{"compound": "Ni3In", "space_group": "P63/mmc", "system": "at 16 GPa", "method": "r2SCAN meta-GGA", "density of states within about 0.2 eV of the Fermi energy [states/eV per atom]": 0.806, "spin polarization ratio near the Fermi energy [%]": -64.20, "maximum spin magnetic moment on a single atom [Bohr magnetons]": 0.302}
{"compound": "Zr2Ta4Mo2Si3Ge", "space_group": "C2", "method": "DFT (PBEsol)", "E_form [eV/atom]": -0.52}
{"compound": "rock-salt BaS", "space_group": "Fm-3m", "system": "+1.6% biaxial strain in the (111) plane", "method": "HSE06 hybrid DFT", "calculated smallest direct gap [eV]": 3.276, "experimental value": "unstrained BaS (NaCl structure, Fm-3m): smallest direct gap 3.94 eV (2 K, at X)"}
{"compound": "Pb₄HgS₅", "space_group": "R3̄m", "method": "r2SCAN meta-GGA", "cell parameter a [Å]": 4.174, "c lattice constant [Å]": 50.60, "density [g/cm3]": 7.765, "mean NN distance [Å]": 2.927}
{"compound": "strontium hydride", "space_group": "P6₃/mmc", "method": "SCAN", "calculated electronic band gap [eV]": 1.77}
{"compound": "GaSeO", "space_group": "P1", "method": "DFT (PBEsol)", "remark": "doubtful: the k-mesh, or the interpolation on it, may be too coarse", "incompressibility [GPa]": 61}
{"compound": "CaB₂GeO₆", "space_group": "R3̄", "method": "MACE-MPA-0 (machine-learned potential)", "G_VRH [GPa]": 68.15, "Hill-averaged Young's modulus [GPa]": 172.8, "single-crystal elastic constant C11 [GPa]": 301.4, "single-crystal elastic constant C12 [GPa]": 82.96, "single-crystal elastic constant C13 [GPa]": 67.71, "single-crystal elastic constant C33 [GPa]": 147.6}
{"compound": "C₄H₄GaI₃N₂", "space_group": "P1̄", "system": "-3.6% biaxial strain in the (010) plane, other dimensions held", "method": "HSE06+D3(BJ)", "remark": "doubtful", "hole effective mass mh* harmonically averaged over directions [m0]": 1.496}
{"compound": "C₁₀H₆As₄O₄", "space_group": "Fmmm", "method": "DFT-LDA", "density of states within about 0.4 eV of the Fermi energy [states/eV per atom]": 0.063}
{"compound": "PbMnWO6", "space_group": "P312", "method": "PBEsol+DMFT", "largest long-lived d-shell local moment in the paramagnetic state [Bohr magnetons]": 2.954, "maximum equal-time d-shell moment [Bohr magnetons]": 3.159}
{"compound": "Cs₂MgZnAg₂S₄", "space_group": "C222", "method": "HSE06 hybrid DFT", "calculated electronic band gap [eV]": 3.26}
{"compound": "Ta₂W₃Mo₂", "space_group": "R3̄m", "system": "-1% biaxial strain in the (0001) plane", "method": "HSE12s", "density of states within about 0.2 eV of the Fermi energy [states/eV per atom]": 0.282, "E_strained − E_unstrained [meV atom⁻¹]": 4.229, "mean in-plane stress σ∥ (positive = tensile) [GPa]": -4.257}
{"compound": "C28F14S2", "space_group": "P-1", "method": "HSE06+D3", "calculated electronic band gap [eV]": 2.28}
{"compound": "Y₃FeMg₅", "space_group": "P6̄2m", "system": "on the lattice of Y3FeIn5", "method": "HSE06 hybrid DFT", "calculated electronic band gap [eV]": 0.00}
{"compound": "C₁₂H₁₈P₂O₅", "space_group": "P1", "system": "at 1.5 GPa", "method": "rVV10", "electron effective mass [m0]": 2.10}
{"compound": "SrScAgTe₃", "space_group": "Cmcm", "method": "DFT (PBEsol)", "θD from elastic constants [K]": 199.1}
{"compound": "NbMnNi₂", "space_group": "I4/mmm", "system": "on the lattice of MoMnNi2", "method": "r2SCAN meta-GGA", "magnetic moment [μB/atom]": 0.67}
{"compound": "La2PdPtGe2N2", "space_group": "P-4m2", "method": "PET-OMat-S (machine-learned potential)", "remark": "without LO-TO splitting", "highest Γ-point phonon frequency [cm-1]": 606}
{"compound": "FeGa", "space_group": "Pm3̄m", "method": "GAM", "density of states within about 0.2 eV of the Fermi energy [states/eV per atom]": 1.161, "average Fermi velocity [10⁵ m/s]": 3.080, "spin polarization ratio near the Fermi energy [%]": -76.26, "single-crystal elastic constant C11 [GPa]": 107.6, "single-crystal elastic constant C12 [GPa]": 136.9, "single-crystal elastic constant C44 [GPa]": 123.5}
{"compound": "C₆H₆INO", "space_group": "P2₁", "system": "at 1.5 GPa", "method": "r2SCAN+rVV10+SOC", "hole effective mass mh* harmonically averaged over directions [m0]": 1.468}
{"compound": "LaLuCl₂Br₄", "space_group": "C2", "method": "B1WC", "remark": "doubtful: the step to a band edge, which was taken from another method's bands, may not hold here", "calculated electronic band gap [eV]": 5.39}
{"compound": "lanthanum dicarbide", "space_group": "C2/c", "method": "HSE06 hybrid DFT", "density of states within about 0.2 eV of the Fermi energy [states/eV per atom]": 0.245}
{"compound": "BrI", "space_group": "Cmcm", "system": "-3% biaxial strain in the (001) plane", "method": "optPBE-vdW", "remark": "doubtful: it relaxed to a cell whose proportions differ from the given one's by over 8%", "electron effective mass [m0]": 1.04}
{"compound": "VMoNi₈", "space_group": "P4/m", "system": "+0.8% uniaxial strain along [100]", "method": "r2SCAN meta-GGA", "mean atomic volume [Å³/atom]": 11.1}